We ran BLYP on Ga substituting for Zn in ordered Mg0.75Zn0.25O in P-43m (site fraction 1/4) (remark: doubtful: it includes the strain energy of another functional's geometry) and found that its ΔE_sub is 0.78 eV. We ran r2SCAN on Al substituting for Ti in C11b Ti2Pd (site fraction 1/18) and found that its ΔE_sub is -0.44 eV. We ran PET-OMat-S (machine-learned potential) on Ga substituting for B in NbPtB in Cmcm (site fraction 1/10) and found that its ΔE_sub is 2.07 eV. We ran MACE-MPA-0 (machine-learned potential) on Sn substituting for W in MnWN2 in P6_3/mmc (site fraction 1/8) and found that its ΔE_sub is 4.78 eV. We ran r2SCAN+SOC on Ag substituting for Mo in ordered TaW0.5Mo0.5 in F-43m (site fraction 1/8) (remark: doubtful) and found that its ΔE_sub is 2.28 eV. When Cd substituting for Sc (site 3 of 3) in Sc3In2GaN6 in Pm (site fraction 1/12) is calculated with r2SCAN, the ΔE_sub is 6.32 eV. We ran HSE06 on Sc substituting for Zr in ZrMnFeP2 in I-4m2 (site fraction 1/5) and found that its ΔE_sub is -0.17 eV. We ran HSE06 on Br substituting for Te (site 2 of 4) in HgZn5Te6 in R3 (site fraction 1/12) (remark: doubtful: this method may have relaxed the cell to another structure than the given one) and found that its ΔE_sub is 1.42 eV. When Ta substituting for Ti in SnB2TiO6 in R-3 (site fraction 1/4) is calculated with PBEsol, the ΔE_sub is 1.61 eV. When Ge substituting for Al (next to 6 Al, 2 Pt and 6 Rh) in Rh5PtAl6 in C2/m (site fraction 1/18) is calculated with PBEsol, the ΔE_sub is 1.62 eV. We ran r2SCAN on Pb substituting for Ta (site 3 of 3) in Ta5W3 in P4/mmm (1 in 20) and found that its ΔE_sub is 2.19 eV. When Pt substituting for Ti in L12 TiIr3 in Pm-3m (1 in 8) is calculated with SevenNet-l3i5 (machine-learned potential), the ΔE_sub is 3.03 eV. We ran rMS-RPBEl on Pb substituting for Sb in CoZnSb in F-43m (site fraction 1/8) (remark: doubtful: it includes the strain energy of another functional's geometry) and found that its ΔE_sub is 1.14 eV. When Hg substituting for Zn in CdZnTe2 in P3m1 (1 in 9) is calculated with r2SCAN, the ΔE_sub is 0.66 eV. When Te substituting for P (site 3 of 7) in Ga6Al2NP7 in R3m (site fraction 1/21) is calculated with r2SCAN+D4, the ΔE_sub is 1.39 eV. We ran HSE06 on Mo substituting for Cu in chalcopyrite CuGaTe2 in I-42d (1 in 16) (remark: doubtful: it includes the strain energy of another functional's geometry) and found that its ΔE_sub is 3.82 eV. We ran HSE06 on Bi substituting for Ta in wolframite-type ScTaO4 (site fraction 1/4) and found that its ΔE_sub is 8.33 eV. When Si substituting for Cd in Sr2PbO4-type Cd2SnO4 (site fraction 1/8) is calculated with LDA (remark: doubtful: it includes the strain energy of another functional's geometry), the ΔE_sub is -0.22 eV. When Mo substituting for Nb in PdNb2S6 in C2/m (site fraction 1/6) is calculated with PET-OMAD-S (machine-learned potential) (remark: doubtful: it includes the strain energy of another functional's geometry), the ΔE_sub is 1.20 eV. We ran r2SCAN+SOC on Zr substituting for Nb (4-fold site) in SrNb5O8 in P4/m (site fraction 1/10) and found that its ΔE_sub is 0.14 eV. We ran r2SCAN on Ti substituting for Ba in BaZrO3 in I4/mcm (site fraction 1/6) and found that its ΔE_sub is 3.47 eV. When Ti substituting for Y in YB6 in Pm-3m (site fraction 1/8) is calculated with HSE06, the ΔE_sub is 3.03 eV. When B substituting for N (site 5 of 5) in Hf6Zr2CN7 in Pmmm (site fraction 1/14) is calculated with HSE06, the ΔE_sub is 1.56 eV. We ran HSE06 on Cd substituting for Au in Pt3Au2 in P-3m1 (1 in 14) (remark: doubtful: it includes the strain energy of another functional's geometry) and found that its ΔE_sub is -1.26 eV.